First-principles data

gas-phase protolysis Ir(MeCp)(cod) + N2H4 → Ir(NH2NH)(cod) + MeCpH, MeCpH: 1-methylcyclopentadiene, cod: 1,5-cyclooctadiene / ωB97X-D3(BJ) / length of the new iridium–nitrogen bond in the first reaction product: 2.01 angstrom / Ir–N Mayer bond order in the first product (new bond): 1.26 / Hirshfeld partial charge on the Ir atom of the first product: 0.14 e / new H–C bond length in the second product: 1.11 angstrom / MBO of the newly formed H–C bond in product 2: 0.92